Task: estimate the binary-encounter-Bethe (BEB) theory on G0W0 levels//ωB97X-D3(BJ) result for gaseous InH2(NEt2) (name: (diethylamido)dihydridoindium) (remark: not checked against measurements).
Answer: electron energy at the ionization cross section maximum 73 eV

Q: What does r2SCAN ΔSCF on r2SCAN+rVV10 geometries give for an F atom (in C5HF6O2, which has no bond to the surface; bonded to C; one of 6 alike) of reacted hexafluoroacetylacetone (enol) (split into C5HF6O2 (with no bond to the surface) and H (on N)) on amorphous Si₃N₄ (NH₂: 4.3 nm⁻², NH: 4.3 nm⁻²) (adsorbed at a surface density of 0.86 × 10¹⁴ per cm²) (remark: not checked against measurements; one small patch, and a learned potential made the glass; the surface is metastable, as it has a lower form; other products may be lower)?
A: The core-level F 1s binding-energy shift relative to F bonded to C in gaseous Hhfac, a mean over 6 such atoms is -2.37 eV, the initial-state part of the F 1s shift (relative to F bonded to C in gaseous Hhfac, a mean over 6 such atoms) is -1.56 eV and the final-state (screening) part of the F 1s shift (relative to F bonded to C in gaseous Hhfac, a mean over 6 such atoms) is -0.81 eV.

Q: What does r2SCAN+rVV10 on r2SCAN geometries give for cleavage through a sheet of interstitial He in the (100) plane of Cu [Fm-3m] (3.92 He per nm² or 1 per 4 primitive cells of the plane, neutral cell, cut between atomic planes 1.79 Å apart) (remark: not checked against measurements)?
A: The rigid ΔW_sep per He atom (doped minus pure crystal) is -2.43 eV, the rigid-block cohesive strength estimated at the separation of maximum traction in r2SCAN is 14.4 GPa and the peak traction change Δσ_max/σ_max,0 relative to the pure crystal (estimated at the r²SCAN peak opening) is -42.9 %.

Task: estimate the TASK result for O vacancy close to the Si(001)/HfO₂ interface (2.7 Å from the upper (001) face of Si, interface 1, into amorphous HfO₂) (remark: one site in one model; one charge is only metastable; a nearby site is lower; a lower state of another sort isn't counted; a lower structure may be missing; the same calculation in HSE06 missed its lab check).
Answer: energy of the +2/+1 charge transition level above the valence-band maximum of silicon 1.59 eV and energy of the +2/0 charge transition level above the valence-band maximum of silicon 1.44 eV

Q: What does LAK on r2SCAN geometries give for a Zn atom (bonded to 4 O; 2.57 Å from the defect) at an O vacancy with one H 2.6 Å away (charge -1; as H on metal; the missing O was bonded to 2 In and 1 Zn; the metals nearest to the vacant site are In at 1.5 Å, In at 1.9 Å, Zn at 3.3 Å, Zn at 3.4 Å and Zn at 3.5 Å) in amorphous InGaZnO4 of low density (5.53 g/cm³) (remark: such values missed their lab check; a learned potential made the glass; the structure isn't a minimum in HSE06; metals trap two of the electrons, and in HSE06 such forms are almost never as stable as charge +1)?
A: The ⁶⁷Zn quadrupole coupling C_Q (eQV_zz/h) is 25.9 MHz.

Task: estimate the optB88-vdW//rev-vdW-DF2 result for the Si₂H₆* → SiH₃SiH₂* + H* step on Ni-terminated δ-Ni₂Si(100), indexed with b < a < c, at an Cl precoverage of 5.7 nm⁻² (1.05 nm² of surface per periodic cell) (remark: the same calculation in rev-vdW-DF2 missed its lab check on clean surfaces' barriers; the layer rearranges into a higher form than its reference, and a lower one may exist; an adsorbate has partly split; the barrier may be too high, as the path starts above the reactants' lowest state; the saddle has no imaginary mode on a rigid slab).
Answer: ETS − E(separately adsorbed products) 0.98 eV

Q: What does rev-vdW-DF2 give for an ordered monolayer of the thiol C6H5F9S (R-SH → RS* + ½ H2, R = 1H,1H,2H,2H-perfluorohexyl) on clean rhodium (111) surface (surface density 2.68 molecules per nm², 1 in each cell) (remark: this kind of calculation missed its lab check; such changes were mostly too negative)?
A: The ΔΦ is -0.31 eV.

Task: estimate the HSE06 hybrid DFT result for N on Si's site near the interface of pseudomorphic Si0.75Ge0.25 on Si(001) (3.7 Å into the Si from interface 1, at a site bonded to 4 Si) (remark: one site in one model; this method missed its lab check).
Answer: defect level above the Si₀.₇₅Ge₀.₂₅ VBM for a change of charge from 0 to -1 with atoms frozen in the initial-state geometry 0.81 eV, lattice relaxation energy following the vertical 0 → -1 transition 0.18 eV, defect level above the Si₀.₇₅Ge₀.₂₅ VBM for a change of charge from -1 to 0 with atoms frozen in the initial-state geometry 0.34 eV, lattice relaxation energy following the vertical -1 → 0 transition 0.28 eV and 1D configuration coordinate offset ΔQ, charge states 0/-1 2.1 amu^½ Å

Q: What does r2SCAN+rVV10 give for the band of the C-H stretch of CH3 bonded to three Mo (one mode per cell) at the reacting site after the step AlMe2(OiPr) → AlMe(OiPr)* + Me* on bare Mo(110) (1.1 nm² cell) (remark: such values missed their lab check in r2SCAN+rVV10; the product may have lower forms)?
A: The harmonic vibrational wavenumber ν̃ is 2883 1/cm, the fundamental frequency in the Morse oscillator model is 2740 1/cm and the ν̃_harm with H replaced by ²H is 2122 1/cm.

Task: estimate the r2SCAN meta-GGA result for a Ga atom (bonded to 5 O; 3.84 Å from the defect) at an O vacancy holding two H (charge 0; as two H on metals; the missing O was bonded to 2 In, 1 Ga and 1 Zn; nearest metals Zn at 1.7 Å, Ga at 2.0 Å, In at 2.8 Å, In at 2.8 Å and In at 3.2 Å) in amorphous In-Ga-Zn oxide (In:Ga:Zn = 3:2:1) (remark: not checked against measurements; a learned potential made the glass; includes a lasting rearrangement of the glass; with the core hole its sign may differ).
Answer: initial-state gallium 1s core-electron binding energy minus its mean value in the film without defects -0.09 eV and ΔEB(Ga 1s, initial state) with respect to the same site in the defect-free cell -0.04 eV

Task: estimate the LAK with a full core hole on r2SCAN geometries result for an O atom (neighbours Ga at 1.81 Å (which has 4 O), Zn at 1.89 Å (4 O), Zn at 1.98 Å (5 O)) in amorphous multicomponent oxide with In, Ga and Zn cations in a mole ratio of 1:4:1 (defect-free, melt-quenched sample 5, broadened by 1 eV, energy scale aligned to the experimental peak of ZnO) (remark: not checked against measurements; a learned potential made the glass).
Answer: height of the only peak in the O K-edge absorption cross-section 1.15 Mb

Q: What does PBE0-D3(BJ)/SMD//B3LYP-D4 give for the Si–H oxidation reaction between SiH(OH)₂-H and H₂O₂ in water (+3 explicit H₂O, c(etchant) = 1 mol/L, stepwise oxidation, alternative to the most favorable path found) (remark: this method missed its lab check)?
A: The Gibbs free energy barrier at 25 °C (largest rise from the reactants or any preceding minimum) is 105.8 kJ/mol.

Task: estimate the ωB97M-V//ωB97X-D3(BJ) result for SiHCl₃(g) + Si(CH₃)₃(N(CH₃)₂)(g) → SiHCl₂N(CH₃)₂(g) + SiCl(CH₃)₃(g) (remark: not checked against measurements; part of the path wasn't followed, so the barrier may be higher).
Answer: enthalpy barrier at 298 K with respect to the free reactants on the singlet potential energy surface 82.6 kJ/mol

Q: What does LAK on r2SCAN geometries give for an H on metal at interstitial H (charge -1) in amorphous In-Zn-O with In:Zn = 1:5 (remark: such values missed their lab check, which had only other elements; a learned potential made the glass; some sites aren't minima in HSE06; some sites include a lasting rearrangement of the glass; most sites probably have a lower form)?
A: The mean magnitude of the ²H quadrupolar coupling constant C_Q over 24 sites is 0.059 MHz, the minimum magnitude of the ²H quadrupolar coupling constant C_Q over 24 sites is 0.046 MHz, the highest absolute value of C_Q(²H) across 24 sites is 0.079 MHz, the 1σ variation over 24 sites in the unsigned ²H NMR quadrupolar coupling C_Q is 0.010 MHz, the mean absolute value of C_Q(H-2) over the 4 sites bonded to 1 In plus 1 Zn is 0.060 MHz and the magnitude of the ²H quadrupole coupling constant C_Q (e²qQ/h), mean of 12 sites bonded to 2 Zn is 0.060 MHz.

Task: estimate the r2SCAN meta-GGA result for rock salt ZnO with Li on 4.17% of the cation sites and B on 4.17% of the cation sites (stress-free, one quasi-random Zn44Li2B2O48 cell) (remark: the same calculation in r2SCAN+rVV10 missed its lab check).
Answer: energy referenced to the wurtzite polymorph 203.8 meV per formula unit

Task: estimate the HSE06 on r2SCAN geometries result for an O atom (bonded to 1 In and 2 Ga at 1.80 to 2.22 Å) in amorphous In-Ga-O with In:Ga = 1:2 (quenched structure 8, no defects) (remark: such values missed their lab check; a learned potential made the glass).
Answer: ¹⁷O quadrupole coupling C_Q (eQV_zz/h) 4.49 MHz

Q: What does HSE06 on r2SCAN geometries give for an O atom (bonded to 2 In and 1 Zn; 1.85 Å from the defect) at an O vacancy holding two H (charge +2; as one H on metal and a hydroxyl; the missing O was bonded to 4 In; nearest metals In at 2.1 Å, In at 2.3 Å, In at 2.5 Å, In at 2.6 Å and Ga at 3.3 Å) in amorphous multicomponent oxide with In, Ga and Zn cations in a mole ratio of 4:1:1 (remark: such values missed their lab check; a learned potential made the glass)?
A: The ¹⁷O quadrupole coupling C_Q (eQV_zz/h) is 5.31 MHz.

Task: estimate the HSE06 on r2SCAN geometries result for an O atom (bonded to 1 In, 1 Ga and 1 Zn; 3.54 Å from the defect) at interstitial H (charge +1; as a hydroxyl; nearest metals Ga at 2.5 Å, Zn at 2.6 Å, Zn at 2.8 Å, In at 2.9 Å and In at 2.9 Å) in amorphous multicomponent oxide with In, Ga and Zn cations in a mole ratio of 2:3:1 (remark: such values missed their lab check; a learned potential made the glass).
Answer: ¹⁷O quadrupole coupling C_Q (eQV_zz/h) 5.61 MHz

Task: estimate the harmonic transition-state theory on RPBE//rev-vdW-DF2 result for NH* + * → H* + N* on Al-terminated Ni₂Al₃(101̄1), with * a surface site.
Answer: log10 kf(200 °C) in s⁻¹ -0.4, log10 kf(300 °C) in s⁻¹ 2.0, log10 kf(400 °C) in s⁻¹ 3.7 and lg(k_rev/s⁻¹) at 300 °C, site-normalised, unit coverages -2.6

Q: What does r2SCAN molecular dynamics give for one impact of a neutral 50 eV Ar atom on Si(100)-(2×1) surface with all dimers doubly occupied by H (one per dimer atom) (impinging along the normal, 0.1 Å off the middle of the widest gap between top atoms, lateral distances 1.91 Å to Si sitting 1.2 Å below the top and 0.15 Å to Si sitting 2.5 Å below the top, 0 K slab, depths referenced to the host's top atom (positive below, negative above)) (remark: one trajectory, not a mean)?
A: The ΔE_pot at 26.9 fs is 20.16 eV, the ΔE_pot at 29.2 fs is 24.33 eV, the ΔE_pot at 120.6 fs is 21.32 eV, the ΔE_pot at 246 fs is 15.64 eV, the ΔE_pot at 413.2 fs is 14.20 eV and the ΔE_pot at 538.6 fs is 13.18 eV.

Q: What does rev-vdW-DF2 give for an ordered monolayer of the sulfonic acid C4H10O3S (R-SO3H → RSO3* + H*, R = butyl, H* on a surface anion) on bare tetragonal SrTiO3(001), TiO2-ended (surface density 4.95 molecules per nm², 3 in each cell)?
A: The number of gauche defects in the chains is 0 per cell, the avg. no. of bonds to substrate is 1.33 per molecule and the average adsorbate–substrate bond length d(O–Ti) is 2.00 Å.

Q: What does PBEsol ΔSCF on r2SCAN geometries give for a W atom (bonded to 2 O at 2.08 to 2.11 Å and 8 W at 2.74 to 3.40 Å; 2.4 Å from the defect's centre; in the electrode's outer plane that the polarization points towards) at an O vacancy (2.1 Å into the orthorhombic Hf0.5Zr0.5O2 from the electrode's outer plane that the polarization points towards) in a stack of W(001)/o-Hf₀.₅Zr₀.₅O₂/W(001) heterostructure with excess O at an areal density of 6.0 nm⁻² (remark: atoms' shifts narrowly missed their lab check; one small model of the interface; the stack has a lower, rebuilt form)?
A: The Fermi-level-referenced W 4f7/2 binding energy (calibrated with one measured line) is 31.45 eV, the W 4f CLS vs. the average BE in the defect-free electrode interior is 0.40 eV, the W 4f binding energy shift due to initial-state effects, relative to the line averaged over the electrode interior before the defect is introduced is 0.65 eV and the final-state shift ΔE_final(W 4f) from the defect-free electrode-interior average is -0.25 eV.

Task: estimate the r2SCAN+rVV10//rev-vdW-DF2 result for the reaction AlH3(N(CH3)3)* → AlH2(N(CH3)3)* + H* on Al-terminated Al3Ta(110) precovered with 7.2 CH3 per nm² (1.4 nm² of surface per periodic cell) (remark: the same calculation in rev-vdW-DF2 missed its lab check on clean surfaces' barriers; the layer has a lower arrangement that the search missed; any barrier to entering the layer is left out; only an estimate, as no saddle converged).
Answer: TS energy vs. gas-phase reactant -1.36 eV

Task: estimate the PBEsol at r2SCAN's lattice result for a pair made of sulfur incorporated on the carbon sublattice and a fluorine interstitial defect in 4H-silicon carbide (4H host, defect with charge 0 and Cs point-group symmetry).
Answer: interatomic distance d_F–Si from the defect F, averaged over 3 adjacent Si atoms 1.933 Å